Compound	Symmetry	System	Method	Result
CSi$_{3}$	Cmme, orthorhombic	-	GFN1-xTB (tight binding)	average volume per atom 18 Å³ per atom
ZrW$_{2}$O$_{8}$	C2/m, monoclinic	-	PBEsol	average electronic part of the relative permittivity 3.958; onset energy of strong light absorption (abs. coeff. 10/μm) 3.483 eV; reflectance R at λ = 589 nm 14.79 %; 589 nm refractive index 2.250; imaginary refractive index (589 nm) 0.000; 193 nm refractive index 2.047
PdGaAl	I4mm	(100) surface, 5.0 Å film	HSE06	electronic density of states near the Fermi level (within about 0.2 eV) 0.303 states/eV per atom
Ti$_{2}$RuZn	P4/mmm, tetragonal	gallium incorporated on the zinc sublattice, sublattice concentration 1/8	HSE06	ΔE$_{sub}$ -0.6 eV